anatase titanium(IV) oxide (I41/amd), Cu substitutional on Ti (Cu_Ti), charge -2, spin 1/2, about C2v symmetry, nucleus: Ti with 6 O at 1.83 to 2.02 Å, 2.99 Å from the atom with the most spin, mean of 4 alike by HSE06 hybrid DFT -> net spin on the atom (in its Voronoi cell) -0.001 electrons, net d spin on the atom (in its PAW sphere) -0.001 electrons
monoclinic hafnium(IV) oxide (P21/c), Ag substitutional on Hf (Ag_Hf), charge -1, atom: O with 1 Ag at 1.96 Å and 2 Hf at 2.03 to 2.16 Å, 2.0 Å from the defect by HSE06 ΔSCF on r2SCAN geometries (remark: such values missed their lab check) -> core-level O 1s binding-energy shift (relative to the same site in the perfect crystal) -0.21 eV, core-level O 1s binding-energy shift (relative to the mean over O's sites in the perfect crystal) -0.47 eV
amorphous In-Ga-Zn oxide (In:Ga:Zn = 2:1:1), O atom (bonded to 3 In at 2.07 to 2.19 Å), defect-free, quenched sample 4 by HSE06 on r2SCAN geometries (remark: such values missed their lab check; a learned potential made the glass) -> quadrupole coupling C_Q of ¹⁷O 4.39 MHz
amorphous Si3N4 with 4.3 NH2 and 4.3 NH per nm², reaction [C2H3O2]* + RuCp2 → C5H5* + [C2H3O2]Ru(C5H5) (RuCp2 = bis(cyclopentadienyl)ruthenium) at a full inhibitor layer of acetic acid (bound by AcOH + NH2* → C2H3O2* + NH3; 4.3 per nm²), less one molecule per cell,, 1.16 nm² cell by ωB97M-V//r2SCAN+rVV10 (remark: not checked against measurements; from a constrained structure, not a true saddle; its edge-sharing tetrahedra may be unusually reactive; one patch of a glass that a learned potential made; the slab has a lower form) -> transition-state energy (relative to the separated reactants) 4.09 eV, activation barrier (from the adsorbed state) 5.08 eV